Calculated properties

Within r²SCAN+rVV10, orthorhombic cesium lead bromide is found to have a share of Pb s in the valence edge of 16 %.
Within r²SCAN+rVV10, PbMnCl₆ (R3̄m) is found to have a share of Pb s in the valence edge of 3 %.
Within DFT (r2SCAN), rhombohedral cesium lead fluoride is found to have a share of Pb s in the valence edge of 36 %.
γ-cesium lead triiodide (Pnma) was studied in r²SCAN+rVV10, where its share of Pb s in the valence edge equals 21 %.
Within r²SCAN+rVV10, PbMg₂I₆ (P3̄1m) is found to have a share of Pb s in the valence edge of 13 %.
PbF3 (R-3m) was studied in r²SCAN+rVV10, where its share of Pb s in the valence edge equals 30 %.
Rb₂PbCl₄ (I4/mmm) was studied in r²SCAN+rVV10, where its share of Pb s in the valence edge equals 31 %.